First-principles data

When an isolated sheet of Hf4ZrSe10 (C2/m, No. 12) (1 monolayer) is calculated with DFT (r2SCAN) (remark: doubtful: it includes the strain energy of another functional's geometry), the formation energy from the elements is -1.55 eV atom⁻¹.
We ran vdW-DF on Li4Sc2BiSbS8 (P-1, No. 2) and found that its formation energy from the elements is -1.44 eV atom⁻¹.
We ran rVV10 on ZrTiSi2 (P21/m, No. 11) (remark: doubtful: it includes the strain energy of another functional's geometry) and found that its formation energy from the elements is -0.71 eV atom⁻¹.
When Cd4S3Te (R-3m, No. 166) is calculated with MACE-MPA-0 (machine-learned potential), the formation energy from the elements is -0.44 eV atom⁻¹.
When AlGa3P3As (Amm2, No. 38) is calculated with DFT (PBEsol), the formation energy from the elements is -0.42 eV atom⁻¹.
We ran DFT (PBE) on MgCdAl4S8 (F-43m, No. 216) and found that its formation energy from the elements is -1.07 eV atom⁻¹.
When B2AlN3 (I-4m2, No. 119) is calculated with PET-OMat-S (machine-learned potential), the formation energy from the elements is -1.05 eV atom⁻¹.
When GeHfSiN4 (P21/m, No. 11) is calculated with PET-MAD-S 1.6+D3(BJ) (machine-learned potential), the formation energy from the elements is -1.04 eV atom⁻¹.
In experiments on GeO2 (amorphous), the formation enthalpy is -128.4 kcal/mol (298 K). When α-PbO2-type GeO2 is calculated with DFT (PBEsol), the formation energy from the elements is -1.73 eV atom⁻¹.
We ran DFT (PBE) on Cu6In3AlGa2O12 (P-31m) and found that its formation energy from the elements is -1.29 eV atom⁻¹.
We ran DFT (r2SCAN) on Sn2Pb6Se5TeS2 (Pm) (remark: doubtful: it includes the strain energy of another functional's geometry) and found that its formation energy from the elements is -0.57 eV atom⁻¹.
We ran PW91 on Sr3ZrSn2O9 (Cmmm, No. 65) and found that its formation energy from the elements is -2.60 eV atom⁻¹.
We ran DFT (r2SCAN) on NaBiS2 (I41/amd) and found that its formation energy from the elements is -0.86 eV atom⁻¹.
We ran DFT (PBE) on AlTaO4 (C2/m, No. 12) and found that its formation energy from the elements is -2.95 eV atom⁻¹.
When PdTa2S4TeSe (Cm, No. 8) is calculated with LAK (remark: doubtful: it includes the strain energy of another functional's geometry), the formation energy from the elements is -0.78 eV atom⁻¹.
We ran DFT-LDA on HfSnS3Se (Cm) and found that its formation energy from the elements is -0.99 eV atom⁻¹.
When VWSi4 (Cmmm, No. 65) is calculated with vdW-DF-cx (remark: doubtful: it includes the strain energy of another functional's geometry), the formation energy from the elements is -0.43 eV atom⁻¹.
When InGaS3 (Cm, No. 8) is calculated with DFT (PBEsol) (remark: doubtful: it includes the strain energy of another functional's geometry), the formation energy from the elements is -0.59 eV atom⁻¹.
We ran rVV10 on an isolated sheet of SnGeS2 (Pmc21, No. 26) (1 monolayer) and found that its formation energy from the elements is -0.37 eV atom⁻¹.
When an isolated sheet of Sn2PtS3Se3 (Cm, No. 8) (1 monolayer) is calculated with PET-OMat-S (machine-learned potential) (remark: doubtful: it includes the strain energy of another functional's geometry), the formation energy from the elements is -0.37 eV atom⁻¹.
When PtPdSi (I-4m2, No. 119) is calculated with DFT (PBE), the formation energy from the elements is -0.69 eV atom⁻¹.
We ran MACE-MPA-0 (machine-learned potential) on MnNi3Al4 (P4/mmm, No. 123) and found that its formation energy from the elements is -0.56 eV atom⁻¹.
We ran DFT (PBE) on a sheet of BiSbSe2Te and found that its formation energy from the elements is -0.24 eV atom⁻¹.
When a sheet of NaBiCl4 (C2/m) (1 layer) is calculated with DFT-LDA (remark: doubtful: it includes the strain energy of another functional's geometry), the formation energy from the elements is -1.36 eV atom⁻¹.